DFT results

HSE06+D3(BJ) predicts that CuAs2Se in P3m1 (remark: doubtful: it includes the strain energy of another functional's geometry) has a formation enthalpy of 0.02 eV atom⁻¹.

r2SCAN+D3(BJ) predicts that VTiW2O8 in Imm2 has a density of states within about 0.4 eV of the Fermi energy of 0.474 states/eV per atom.

WC predicts that Al2Ga2HgMgS6Se2 in P1 has a CBM effective mass of 0.21 m_0.

r²SCAN predicts that the Na_K defect in Ag3KRb2Sb2 in R-3m (substituted fraction x = 1/4) has a unit-cell parameter a of 6.339 Å, a cell parameter along the c axis of 22.93 Å, an average bond length at the dopant site (18 nearest neighbors) of 4.132 Å and a volumetric strain based on volume per atom of -0.746 %.

r2SCAN+SOC gives the Cl_S defect (next to 3 In and 1 Rh) in In2RhS4 in Imma (substituted fraction x = 1/16) (remark: doubtful: it includes the strain energy of another functional's geometry) a substitution energy E_sub of -0.14 eV.

HSE06 predicts that the (001) NP-SnPdLa surface (7.9 Å thick layer) has a theoretical bandgap energy of 0.00 eV.

LDA gives the Sn_Ge^{×} defect (site 1 of 5) in Sn2Ge5Si in Pmm2 (supercell size: 32 atoms) a theoretical occupied-unoccupied gap of 0.000 eV.

HSE06 gives Zr7C3N4 in Cm a density of states within about 0.4 eV of the Fermi energy of 0.188 states/eV per atom.

LDA predicts that a sheet of As2S2Se in P21/c (1 layer) has a CBM effective mass of 0.68 m_0.

HSE06+D3(BJ) gives Hf3SSe3Te2 in P3m1 a density of states within about 0.4 eV of the Fermi energy of 0.131 states/eV per atom.

HSE06 predicts that a (110) thin film of RuW4Ta5 (roughly 9 Å in thickness, outermost Ru sites occupied by Ni) has a density of states within about 0.2 eV of the Fermi energy of 0.603 states/eV per atom.

HSE06 predicts that the Bi_Sn defect in Sn3Pd2RuMg3 in P-62m (substituted fraction x = 1/9) has a substitution energy E_sub of 0.41 eV.

r2SCAN+SOC gives the N_i^{×} defect in ScLaC in Pmmn (supercell size: 36 atoms) a density of states within about 0.4 eV of the Fermi energy of 0.710 states/eV per atom.

r²SCAN gives the V_Cs^{×} defect in YLiCs2I6 in Fm-3m (supercell size: 40 atoms) a mean radial shift ⟨Δr⟩ of the defect's first neighbours (negative if inward) of 0.075 Å and a maximum host-atom displacement of 0.075 Å.

LDA predicts that the As_Ni^{×} defect in Ni2CaSiAs in I4mm (supercell size: 25 atoms) has a density of states within about 0.4 eV of the Fermi energy of 0.514 states/eV per atom.

r²SCAN gives RuCeSiH in P4/nmm a magnetic moment of 0.20 μ_B/atom.